Task: estimate the r²SCAN shifted to the HSE06 gap result for AgCrO4 in P21/c.
Answer: optical absorption coefficient for vertical transitions at a wavelength of 589 nm 22 per μm

Task: estimate the r²SCAN+rVV10 result for P3221 SiO2(10-10) on Pnnm RuAs2(010).
Answer: work of interfacial separation 1.14 J m-2 and potential step due to the interface dipole 0.48 eV

Task: estimate the r2SCAN meta-GGA result for Fe2AuAl3 in P4/mmm.
Answer: Au-site V_zz -7.85 ×10²¹ V/m², quadrupole asymmetry parameter for gold 0.00, absolute value of eQV_zz/h at the gold nucleus 104 MHz and max. NQR freq. (Au) 51.9 MHz

Task: estimate the r2SCAN meta-GGA result for NiIr3 in Imm2.
Answer: quadrupole asymmetry parameter for nickel 0.15

Q: What does r²SCAN with HSE06 band edges give for dysprosium-site silicon in Dy₂O₃ (dysprosium oxide) in Ia3̄ (24d site (0.28, 0, 0.25), growth conditions most favorable to the defect)?
A: The midgap formation energy is 1.28 eV.

Q: What does r²SCAN + SOC give for In6Se7 in P21/m (remark: The undoped crystal's own electrons and holes change the coefficient by 10 μV/K or more up to 10¹⁹ per cm³ at 300 K, up to 10¹⁹ at 600 K and up to 10²⁰ at 900 K, and the second set's often at heavier doping and lower temperature too. Those values, of which some even have their sign reversed, hang on the gap, and on giving electrons and holes the same relaxation time. r2SCAN usually makes a gap too narrow. HSE06 gives these bands a gap of 0.30 eV)?
A: The undoped Seebeck coefficient along the second-best conducting direction at 900 K is 9 μV/K.

Task: estimate the r2SCAN meta-GGA result for a-Ti0.57Zr0.33Si0.1 (remark: a learned potential made the glass; the density missed its lab check).
Answer: mean coordination by solid-angle shells 12.093 and mean bond length by solid-angle shells 2.98 Å

Q: What does r2SCAN meta-GGA give for TiIrAl3 in Pm-3m?
A: The Ir-site V_zz is -1.58 ×10²¹ V/m² and the quadrupole asymmetry parameter for iridium is 0.55.